Calculations on BaLaSb2Se6 (space group P2_1/c) with r2SCAN+rVV10 yield a Bader partial charge averaged over Ba sites of 1.46 e, a Bader partial charge averaged over La sites of 1.85 e, a Bader partial charge averaged over Sb sites of 1.00 e and a Bader partial charge averaged over Se sites of -0.88 e. Calculations on RbAmSe4 (space group P4/nbm) with r2SCAN+rVV10 yield a Drude plasma energy ħΩ_p of 0.86 eV, an RMS Fermi velocity of 1.85 ×10⁵ m/s, a ρλ of 146 ×10⁻¹⁶ Ω m², a ħω_p,min of 0.10 eV, a highest plasma frequency ω_p in any direction of 1.05 eV and a ρλ product along the best axis of 98.2 ×10⁻¹⁶ Ω m². With r2SCAN, we obtain for ScNb3Ru4 (space group Pmmm) a cell volume per atom of 15.9 Å³/atom. With r2SCAN+rVV10, we obtain for RaGa2SiSe6 (space group P1) a calculated minimum direct band gap of 2.80 eV and a calculated E_g (with SOC) of 2.59 eV. With r2SCAN, we obtain for GdYb3V4O16 (space group C222) a formation enthalpy of -3.12 eV per atom. Calculations on Sc2AuSi (space group Amm2) with r2SCAN (remark: metallic, and in good metals electrons carry most of the heat) yield a Pugh's ratio B/G of 1.87, a longitudinal speed of sound of 5.17 km s⁻¹, a transverse elastic wave velocity v_t of 2.89 km s⁻¹, an average sound speed v_avg of 3.21 km s⁻¹, a Debye temperature (Θ_D) of 355 K and a minimum lattice contribution to the thermal conductivity of 0.84 W/(m·K). Calculations on Sr2IrGe2 (space group C2/m) with r2SCAN yield a perceptual lightness L* of 72, a CIELAB a* of -2, a CIELAB yellow-blue coordinate b* of 3 and a chroma (C*_ab) of 4. Calculations on ZrPdCuAl (space group P-3m1) with r2SCAN yield an avg. Bader vol. (Zr) of 14.2 Å³, an avg. Bader vol. (Pd) of 22.7 Å³, an avg. Bader vol. (Cu) of 18.2 Å³ and an avg. Bader vol. (Al) of 9.8 Å³. With r2SCAN, we obtain for ScCoPtSn (space group F-43m) a magnitude of m_s(Co) with SOC of 1.77 μB, a magnitude of m_s(Pt) with SOC of 0.20 μB and a net spin magnetic moment including spin–orbit interaction of 1.93 μB per formula unit. Calculations on Mg6Cd2Ga (space group P-62m) with r2SCAN yield a cell volume per atom of 20.9 Å³/atom. Calculations on C10H6Br4Cl2CoN2 (space group P-4b2) with r2SCAN+rVV10 yield a 3d orbital population per Co atom (occupied states) of 7.3, a normalized first moment of the occupied Co 3d projected density of states about the VBM of -1.97 eV, a 2p orbital population per C atom (occupied states) of 2.7, a normalized first moment of the occupied C 2p projected density of states about the VBM of -5.94 eV, a 2p orbital population per N atom (occupied states) of 3.5 and a normalized first moment of the occupied N 2p projected density of states about the VBM of -5.21 eV. With r2SCAN, we obtain for Sc2HfRh9 (space group P4/mmm) a 11 component of the elastic stiffness tensor in Voigt notation of 302 GPa, a 12 component of the elastic stiffness tensor in Voigt notation of 172 GPa, a 13 component of the elastic stiffness tensor in Voigt notation of 172 GPa, a 33 component of the elastic stiffness tensor in Voigt notation of 300 GPa, a 44 component of the elastic stiffness tensor in Voigt notation of 138 GPa and a 66 component of the elastic stiffness tensor in Voigt notation of 138 GPa. With r2SCAN, we obtain for YAuZn4 (space group Cmcm) a Drude plasma energy ħΩ_p of 4.97 eV, an RMS Fermi velocity of 5.93 ×10⁵ m/s, a ρλ of 12.7 ×10⁻¹⁶ Ω m², a ħω_p,min of 4.12 eV, a highest plasma frequency ω_p in any direction of 6.14 eV and a ρλ product along the best axis of 8.72 ×10⁻¹⁶ Ω m². Calculations on MgGaAlO4 (space group P4122) with r2SCAN with spin–orbit coupling yield a band gap E_g including spin-orbit coupling (r2SCAN) of 4.50 eV. Calculations on KAtF2 (space group R-3m) with r2SCAN yield an electron DOS effective mass of 0.87 m0, an effective DOS N_c (T = 300 K) of 2e+19 cm^-3, an energy distance from the lowest conduction band to the next of 3.04 eV, an effective mass (holes) of 1.8 m0, a hole density-of-states effective mass of 4.3 m0 and an effective valence band density of states (300 K) of 2.3e+20 cm^-3. Calculations on K2PdBr2Cl4 (space group I4/mmm) with r2SCAN+rVV10 yield a VB1–VB2 splitting of 0.00 eV.